compound & symmetry & case & method & remark & oxygen-17 hyperfine interaction tensor eigenvalue closest to zero [MHz] & ¹⁷O HFC principal value A$_{ii}$ (second largest in magnitude) [MHz] & principal component of A(¹⁷O) with the largest absolute value [MHz] & core spin-polarisation contribution to A$_{iso}$(¹⁷O) [MHz] \\
\hline
alpha-quartz SiO2 & P3221 & interstitial Cu, charge 0, spin 1/2, about C2 symmetry, nucleus: O with 2 Si at 1.60 to 1.64 Å, 3.56 Å from the atom with the most spin, mean of 2 alike & HSE06 & this charge is never the stable one & -8.45 & -8.56 & -13.4 & 0.90 \\
baddeleyite-type HfO$_2$ & - & Ru in an interstitial position (Ru$_{\mathrm{i}}$), charge +3, spin 1/2, about Ci symmetry, nucleus: O with 3 Hf at 2.06 to 2.08 Å, 3.7 Å from the atom with the most spin, mean of 2 alike & HSE06 & - & -0.19 & -0.24 & -2.44 & 0.43 \\
α-Al$_2$O$_3$ & R-3c & Si–vacancy defect pair (Si$_{\mathrm{Al}}$–V$_{\mathrm{O}}$), charge 0, spin 1/2, about C1 symmetry, nucleus: O with 4 Al at 1.83 to 2.02 Å, 4.35 Å from the atom with the most spin & HSE06 & this charge is never the stable one & -77.7 & -78.0 & -101 & 4.84 \\